Simulation summary

compound  case  functional  remark  result
a-InGaZnO4  O atom (neighbours Ga at 1.90 Å (which has 4 O), Zn at 2.04 Å (5 O), Zn at 2.12 Å (5 O), In at 2.17 Å (6 O)), melt-quench model no. 5, without defects, 1 eV smearing, energy calibration from the experimental ZnO peak position  r2SCAN with half a core hole  such values missed their lab check; a learned potential made the glass  onset energy of the oxygen K-edge NEXAFS spectrum at the 0.25 Mb level 532.17 eV; center of mass of the O K-edge XAS spectrum between 528 and 548 eV 538.76 eV; photon energy of the 1st of 3 absorption maxima at the oxygen K edge 534.6 eV; E_peak (O K-edge XAS, 2nd of 3 peaks) 537.4 eV; photon energy at the 3rd of 3 O K-edge absorption maxima 540.6 eV
amorphous In-Ga-Zn-O (In:Ga:Zn = 1:2:1)  O atom (neighbours Ga at 1.82 Å (which has 4 O), Zn at 1.92 Å (4 O), Zn at 1.93 Å (4 O)), defect-free melt-quenched model 2, after rearrangement to a lower-energy configuration, 1 eV broadening, energies calibrated against the measured peak of ZnO  r2SCAN with a full core hole  such values missed their lab check; a learned potential made the glass  onset energy of the oxygen K-edge NEXAFS spectrum at the 0.25 Mb level 532.32 eV; center of mass of the O K-edge XAS spectrum between 528 and 548 eV 538.87 eV; photon energy of the 1st of 3 absorption maxima at the oxygen K edge 534.4 eV; E_peak (O K-edge XAS, 2nd of 3 peaks) 537.3 eV; photon energy at the 3rd of 3 O K-edge absorption maxima 546.3 eV
amorphous In-Ga-Zn oxide (In:Ga:Zn = 3:1:1)  O atom (of a hydroxyl; neighbours Zn at 2.11 Å (which has 4 O), In at 2.26 Å (6 O), In at 2.28 Å (5 O); H at 0.977 Å; 0.98 Å from the defect) at interstitial H (charge +1; as a hydroxyl; nearest metals In at 2.6 Å, In at 2.7 Å, Zn at 2.9 Å, In at 2.9 Å and In at 3.1 Å), 1 eV broadening, energy scale calibrated to ZnO's measured peak  r2SCAN with half a core hole  such values missed their lab check; a learned potential made the glass  onset energy of the oxygen K-edge NEXAFS spectrum at the 0.25 Mb level 533.42 eV; center of mass of the O K-edge XAS spectrum between 528 and 548 eV 539.88 eV; photon energy of the 1st of 2 absorption maxima at the oxygen K edge 535.2 eV; E_peak (O K-edge XAS, 2nd of 2 peaks) 538.8 eV
amorphous In-Ga-Zn oxide (In:Ga:Zn = 4:2:3)  O atom (of a hydroxyl; neighbours Zn at 2.09 Å (which has 5 O), In at 2.18 Å (6 O), In at 2.34 Å (6 O); H at 0.994 Å; 0.99 Å from the defect) at interstitial H (charge +1; as a hydroxyl; nearest metals Zn at 2.3 Å, In at 2.6 Å, In at 2.6 Å, Zn at 2.6 Å and In at 3.0 Å), 1 eV broadening, energy scale calibrated to ZnO's measured peak  LAK with a full core hole on r2SCAN geometries  such values missed their lab check; a learned potential made the glass; the structure isn't a minimum in HSE06; includes a lasting rearrangement of the glass  onset energy of the oxygen K-edge NEXAFS spectrum at the 0.25 Mb level 533.42 eV; center of mass of the O K-edge XAS spectrum between 528 and 548 eV 539.31 eV; photon energy of the 1st of 2 absorption maxima at the oxygen K edge 535.6 eV; E_peak (O K-edge XAS, 2nd of 2 peaks) 538.9 eV
amorphous In-Ga-Zn-O (In:Ga:Zn = 1:1:4)  O atom (neighbours Ga at 1.86 Å (which has 4 O), Zn at 1.97 Å (4 O), In at 2.06 Å (5 O)), melt-quench model no. 1, without defects, 1 eV smearing, energy calibration from the experimental ZnO peak position  r2SCAN with half a core hole  such values missed their lab check; a learned potential made the glass  onset energy of the oxygen K-edge NEXAFS spectrum at the 0.25 Mb level 531.83 eV; center of mass of the O K-edge XAS spectrum between 528 and 548 eV 538.68 eV; photon energy of the 1st of 3 absorption maxima at the oxygen K edge 535.0 eV; E_peak (O K-edge XAS, 2nd of 3 peaks) 537.4 eV; photon energy at the 3rd of 3 O K-edge absorption maxima 543.4 eV
amorphous In-Ga-Zn-O (In:Ga:Zn = 2:1:1)  O atom (neighbours Ga at 1.94 Å (which has 4 O), Zn at 2.06 Å (5 O), In at 2.07 Å (6 O), In at 2.23 Å (5 O)), melt-quench model no. 4, without defects, 1 eV smearing, energy calibration from the experimental ZnO peak position  r2SCAN with half a core hole  such values missed their lab check; a learned potential made the glass  onset energy of the oxygen K-edge NEXAFS spectrum at the 0.25 Mb level 531.76 eV; center of mass of the O K-edge XAS spectrum between 528 and 548 eV 539.10 eV; photon energy of the 1st of 3 absorption maxima at the oxygen K edge 533.9 eV; E_peak (O K-edge XAS, 2nd of 3 peaks) 537.5 eV; photon energy at the 3rd of 3 O K-edge absorption maxima 540.0 eV
amorphous In-Ga-Zn-O (In:Ga:Zn = 1:3:6)  O atom (neighbours Zn at 1.88 Å (which has 3 O), Ga at 1.97 Å (4 O), Zn at 2.04 Å (4 O), Zn at 2.07 Å (4 O); 2.38 Å from the defect) at an O vacancy (charge +2; the missing O was bonded to 1 Ga and 3 Zn; nearest metals Ga at 2.1 Å, Zn at 2.4 Å, Zn at 2.4 Å, Zn at 2.6 Å and Zn at 2.9 Å), smeared by 1 eV, energy axis anchored to the peak position measured for ZnO  r2SCAN with half a core hole  such values missed their lab check; a learned potential made the glass; includes a lasting rearrangement of the glass  onset energy of the oxygen K-edge NEXAFS spectrum at the 0.25 Mb level 532.44 eV; center of mass of the O K-edge XAS spectrum between 528 and 548 eV 538.73 eV; photon energy of the 1st of 2 absorption maxima at the oxygen K edge 534.4 eV; E_peak (O K-edge XAS, 2nd of 2 peaks) 537.5 eV
amorphous In-Ga-Zn-O (In:Ga:Zn = 10:1:1)  O atom (neighbours In at 2.08 Å (which has 4 O), Zn at 2.09 Å (5 O), In at 2.11 Å (5 O), In at 2.52 Å (6 O)), melt-quench model no. 3, without defects, 1 eV smearing, energy calibration from the experimental ZnO peak position  r2SCAN with a full core hole  such values missed their lab check; a learned potential made the glass  onset energy of the oxygen K-edge NEXAFS spectrum at the 0.25 Mb level 531.18 eV; center of mass of the O K-edge XAS spectrum between 528 and 548 eV 538.22 eV; photon energy of the 1st of 4 absorption maxima at the oxygen K edge 533.2 eV; E_peak (O K-edge XAS, 2nd of 4 peaks) 534.7 eV; photon energy at the 3rd of 4 O K-edge absorption maxima 536.5 eV; energy of the 4th of 4 peaks in the oxygen K-edge X-ray absorption spectrum 543.5 eV
non-crystalline In-Ga oxide of metal composition In:Ga = 1:1  O atom (neighbours In at 2.06 Å (which has 5 O), In at 2.08 Å (6 O), In at 2.14 Å (6 O)), melt-quench model no. 4, without defects, 1 eV smearing, energy calibration from the experimental ZnO peak position  LAK with a full core hole on r2SCAN geometries  such values missed their lab check; a learned potential made the glass  onset energy of the oxygen K-edge NEXAFS spectrum at the 0.25 Mb level 531.40 eV; center of mass of the O K-edge XAS spectrum between 528 and 548 eV 538.18 eV; photon energy of the 1st of 4 absorption maxima at the oxygen K edge 533.2 eV; E_peak (O K-edge XAS, 2nd of 4 peaks) 535.9 eV; photon energy at the 3rd of 4 O K-edge absorption maxima 538.4 eV; energy of the 4th of 4 peaks in the oxygen K-edge X-ray absorption spectrum 546.0 eV
amorphous In-Ga-Zn oxide (In:Ga:Zn = 4:1:1)  O atom (neighbours Ga at 1.86 Å (which has 4 O), Zn at 2.12 Å (4 O), In at 2.16 Å (5 O), Zn at 2.18 Å (4 O); 2.54 Å from the defect) at an O vacancy (charge +2; the missing O was bonded to 1 In, 1 Ga and 2 Zn; nearest metals In at 2.3 Å, Zn at 2.4 Å, Zn at 2.5 Å, Ga at 3.1 Å and Zn at 3.2 Å), 1 eV broadening, energy scale calibrated to ZnO's measured peak  LAK with a full core hole on r2SCAN geometries  such values missed their lab check; a learned potential made the glass; includes a lasting rearrangement of the glass  onset energy of the oxygen K-edge NEXAFS spectrum at the 0.25 Mb level 531.97 eV; center of mass of the O K-edge XAS spectrum between 528 and 548 eV 538.26 eV; position of the only O K-edge absorption peak 536.0 eV
amorphous In-Ga-Zn-O (In:Ga:Zn = 2:2:1)  O atom (neighbours Zn at 1.95 Å (which has 4 O), In at 2.11 Å (5 O), In at 2.16 Å (6 O), In at 2.24 Å (6 O)), melt-quench model no. 3, without defects, 1 eV smearing, energy calibration from the experimental ZnO peak position  r2SCAN with a full core hole  such values missed their lab check; a learned potential made the glass  onset energy of the oxygen K-edge NEXAFS spectrum at the 0.25 Mb level 531.87 eV; center of mass of the O K-edge XAS spectrum between 528 and 548 eV 538.61 eV; photon energy of the 1st of 5 absorption maxima at the oxygen K edge 533.5 eV; E_peak (O K-edge XAS, 2nd of 5 peaks) 535.3 eV; photon energy at the 3rd of 5 O K-edge absorption maxima 538.7 eV; energy of the 4th of 5 peaks in the oxygen K-edge X-ray absorption spectrum 543.8 eV
amorphous In-Ga oxide (In:Ga = 3:1)  O atom (of a hydroxyl; neighbours Ga at 1.93 Å (which has 4 O), In at 2.23 Å (6 O); H at 0.980 Å; 0.98 Å from the defect) at interstitial H (charge +1; as a hydroxyl; nearest metals Ga at 2.5 Å, In at 2.7 Å, Ga at 2.9 Å, Ga at 3.2 Å and In at 3.2 Å), 1 eV broadening, energy scale calibrated to ZnO's measured peak  r2SCAN with half a core hole  such values missed their lab check; a learned potential made the glass  onset energy of the oxygen K-edge NEXAFS spectrum at the 0.25 Mb level 533.88 eV; center of mass of the O K-edge XAS spectrum between 528 and 548 eV 539.89 eV; photon energy of the 1st of 2 absorption maxima at the oxygen K edge 537.4 eV; E_peak (O K-edge XAS, 2nd of 2 peaks) 540.1 eV
amorphous In-Ga-Zn-O (In:Ga:Zn = 5:1:3)  O atom (neighbours Ga at 1.81 Å (which has 4 O), Zn at 1.92 Å (4 O), In at 2.11 Å (5 O); 2.8 Å from the defect) at an O vacancy (charge 0; the missing O was bonded to 2 In, 1 Ga and 1 Zn; nearest metals Ga at 1.8 Å, In at 2.1 Å, In at 2.1 Å, Zn at 2.5 Å and Ga at 3.5 Å), smeared by 1 eV, energy axis anchored to the peak position measured for ZnO  LAK with a full core hole on r2SCAN geometries  such values missed their lab check; a learned potential made the glass  onset energy of the oxygen K-edge NEXAFS spectrum at the 0.25 Mb level 531.84 eV; center of mass of the O K-edge XAS spectrum between 528 and 548 eV 538.63 eV; photon energy of the 1st of 3 absorption maxima at the oxygen K edge 532.8 eV; E_peak (O K-edge XAS, 2nd of 3 peaks) 534.2 eV; photon energy at the 3rd of 3 O K-edge absorption maxima 537.4 eV
non-crystalline In-Zn oxide of metal composition In:Zn = 1:1  O atom (neighbours Zn at 1.85 Å (which has 4 O), In at 2.13 Å (6 O), In at 2.19 Å (6 O); 3.82 Å from the defect) at an O vacancy (charge 0; the missing O was bonded to 4 In; nearest metals In at 1.7 Å, In at 2.2 Å, In at 2.3 Å, In at 2.6 Å and Zn at 3.1 Å), smeared by 1 eV, energy axis anchored to the peak position measured for ZnO  r2SCAN with half a core hole  such values missed their lab check; a learned potential made the glass; includes a lasting rearrangement of the glass  onset energy of the oxygen K-edge NEXAFS spectrum at the 0.25 Mb level 530.81 eV; center of mass of the O K-edge XAS spectrum between 528 and 548 eV 538.60 eV; photon energy of the 1st of 4 absorption maxima at the oxygen K edge 534.2 eV; E_peak (O K-edge XAS, 2nd of 4 peaks) 539.7 eV; photon energy at the 3rd of 4 O K-edge absorption maxima 544.7 eV; energy of the 4th of 4 peaks in the oxygen K-edge X-ray absorption spectrum 547.4 eV
amorphous In-Ga-Zn-O (In:Ga:Zn = 5:1:6)  O atom (of a hydroxyl; neighbours Zn at 2.06 Å (which has 4 O), Zn at 2.11 Å (4 O), In at 2.25 Å (6 O); H at 1.001 Å; 1.0 Å from the defect) at interstitial H (charge +1; as a hydroxyl; nearest metals Zn at 2.4 Å, Zn at 2.5 Å, In at 2.5 Å, Zn at 2.5 Å and Ga at 2.6 Å), smeared by 1 eV, energy axis anchored to the peak position measured for ZnO  r2SCAN with a full core hole  such values missed their lab check; a learned potential made the glass  onset energy of the oxygen K-edge NEXAFS spectrum at the 0.25 Mb level 533.41 eV; center of mass of the O K-edge XAS spectrum between 528 and 548 eV 539.37 eV; photon energy of the 1st of 2 absorption maxima at the oxygen K edge 535.3 eV; E_peak (O K-edge XAS, 2nd of 2 peaks) 539.1 eV
non-crystalline In-Zn oxide of metal composition In:Zn = 1:3  O atom (neighbours Zn at 1.93 Å (which has 4 O), Zn at 1.96 Å (4 O), Zn at 2.00 Å (4 O), In at 2.26 Å (6 O)), melt-quench model no. 3, without defects, 1 eV smearing, energy calibration from the experimental ZnO peak position  LAK with a full core hole on r2SCAN geometries  such values missed their lab check; a learned potential made the glass  onset energy of the oxygen K-edge NEXAFS spectrum at the 0.25 Mb level 532.06 eV; center of mass of the O K-edge XAS spectrum between 528 and 548 eV 538.53 eV; photon energy of the 1st of 3 absorption maxima at the oxygen K edge 533.8 eV; E_peak (O K-edge XAS, 2nd of 3 peaks) 536.1 eV; photon energy at the 3rd of 3 O K-edge absorption maxima 539.7 eV
amorphous In-Ga-Zn-O (In:Ga:Zn = 1:1:2)  O atom (neighbours Ga at 1.86 Å (which has 4 O), Zn at 1.96 Å (4 O), In at 2.08 Å (6 O)), defect-free melt-quenched model 4, after rearrangement to a lower-energy configuration, 1 eV broadening, energies calibrated against the measured peak of ZnO  r2SCAN with half a core hole  such values missed their lab check; a learned potential made the glass  onset energy of the oxygen K-edge NEXAFS spectrum at the 0.25 Mb level 532.15 eV; center of mass of the O K-edge XAS spectrum between 528 and 548 eV 538.70 eV; photon energy of the 1st of 2 absorption maxima at the oxygen K edge 535.8 eV; E_peak (O K-edge XAS, 2nd of 2 peaks) 541.8 eV